Task: estimate the r2SCAN+D3(BJ) result for a sheet of RuSe2 (C2/m) (1 layer).
Answer: conduction band minimum below the vacuum level 4.49 eV